rev-vdW-DF2 run on subsurface S interstitial in Mo(111), 1.9 S atoms/nm², lowest-energy site 2.15–4.3 Å below the surface (remark: this method missed its lab check on pure metals; metastable, as a structure with a displaced host atom lies over 1 eV lower) finished: absorption energy (S referenced to gas-phase H2S − H2, negative = exothermic) = 3.20 eV, energy relative to adsorbed S = 5.99 eV
BEEF-vdW on rescaled rev-vdW-DF2 geometries run on subsurface H interstitial in Ti(0001), 1.9 H atoms/nm², lowest-energy site 2.15–4.3 Å below the surface (remark: magnetic, but relaxed without spin) finished: E_abs(H) vs. ½ H2(g) (exothermic if < 0) = -0.33 eV